First-principles data

Mg3Au2Ga2 in Cmmm by r²SCAN → width of hyperbolic range 0.00 eV, mean interband ε2 from 800 to 2500 nm 47
Y2IrGa3 in Cm by r²SCAN → width of hyperbolic range 0.00 eV, mean interband ε2 from 800 to 2500 nm 33